Computed values

Formula	Space group	System	Functional	Remark	Result
diamond-cubic germanium	-	nearest-neighbor As_Ge–C_Ge pair, at the measured lattice, charge -1, C3v symmetry, local vibrational mode: the only one, 2-fold degenerate	r²SCAN	the cell may be too small; may depend on the cell's size and k-points	harmonic isotope shift ν(¹³C) − ν(¹²C) for substitution of the defect C atom -24.3 cm⁻¹
zinc-blende gallium monophosphide	F4̄3m	nearest-neighbor N_P–O_P pair, charge -1, C1 symmetry, local vibrational mode: the 2nd highest of 5	r²SCAN	the cell may be too small	Δω_harm (¹⁶O → ¹⁸O at the defect O) -26.2 cm⁻¹